Simulation summary

With HISS, we obtain for a regular Si-Si bond with added H and OH near the interface of SiO2 on Si0.75Ge0.25(001) strained to Si (1.6 Å into the Si0.75Ge0.25 from interface 1) (remark: one site in one model; one charge is only metastable; a lower structure may be missing; its depth differs with its charge; the same calculation in HSE06 missed its lab check) a transition level above valence band of Si0.75Ge0.25 (+2/0) of -0.20 eV and a transition level above valence band of Si0.75Ge0.25 (+1/0) of -0.46 eV.
Calculations on B on Si's site with added H near the interface of pseudomorphic Si0.75Ge0.25 on Si(001) (7.6 Å into the Si0.75Ge0.25 from interface 1) with DFT (r2SCAN) (remark: one site in one model; a metastable level in HSE06; the passivant doesn't stay bonded at the defect; the same calculation in HSE06 missed its lab check) yield a transition level above valence band of Si0.75Ge0.25 (-1/-2) of 0.21 eV.
Calculations on Au_Si near the interface of HfO$_2$/SiO$_2$ on Si$_{0.75}$Ge$_{0.25}$(001) strained to Si (3.0 Å into the Si0.75Ge0.25 from interface 1, the upper (001) face of Si0.75Ge0.25 against SiO2) with hybrid DFT (HSE06) (remark: one site in one model) yield a transition level above valence band of Si0.75Ge0.25 (0/-1) of 0.24 eV.